- interstitial In near the interface of amorphous HfO2 on amorphous InGaZn4O7, 2.7 Å into the amorphous HfO2 from interface 1, bonded to 5 O at charge +3, bonded to 2 Hf + 3 O at charge +1: HSE06 (remark: one site in one model; one charge is only metastable; not converged with the cell's size; this method missed its lab check; includes rebonding) ε_vert(+2→+3) − E_VBM(a-InGaZn4O7) 1.67 eV, Franck-Condon shift in the final state of the +2 → +3 charge transition 2.99 eV, mass-weighted displacement ΔQ between charge states +3 and +2 25.5 amu^½ Å